Computed values

According to GGA-PBEsol, CoFe4NiPt2 (space group Pmmm) (1/1 SL) has a mean distance from Ni to its 12 nearest neighbours of 2.556 Å.